First-principles data

L21 TiCo2Ge, constrained to the TiCo2Si lattice; PBEsol; net magnetization 0.48 μB/atom [measured: unstrained TiCo2Ge (Fm-3m): saturation moment per atom 0.5 μB (low temperature compared to Tc, SQUID magnetometry)]
MnCu in P4/mmm; MS-PBEl; net magnetization 0.00 μB/atom
MnCu4In in F-43m; HSE06; net magnetization 0.72 μB/atom
FeCoSi2 in C2/m; optPBE-vdW; net magnetization 0.26 μB/atom
Ba2LaRuO6 in R-3; mBJ (remark: not the ground state); net magnetization 0.30 μB/atom
VTl2F4 in I4/mmm, +1.6% isotropic strain within the (001) plane; PBEsol; net magnetization 0.40 μB/atom
VH4O2BrCl in Cm; LDA (remark: not the ground state); net magnetization 0.33 μB/atom
CoCu2In in P4/mmm, constrained to the PdCu2In lattice; TASK; net magnetization 0.46 μB/atom
CoAg7 in Fmmm; LDA; net magnetization 0.00 μB/atom
Ni3AuSn2 in P6/mmm, constrained to the Ni3InSn2 lattice; N12; net magnetization 0.00 μB/atom
Pb2Fe2OS2F2 in I4/mmm, pressurized to 2 GPa; HSE06; net magnetization 0.89 μB/atom
PbVO2H in P4/mmm, constrained to the BaVO2H lattice; BLYP; net magnetization 0.38 μB/atom